PBEsol predicts that a Cr1 N2 Ti1(110) slab [P4/mmm] (6.2 Å thin film) has an average nearest-neighbor distance ⟨dNN⟩ of 2.041 Å, a separation of the film's two opposite outermost atomic planes of 4.251 Å and a smallest interatomic separation of 1.969 Å.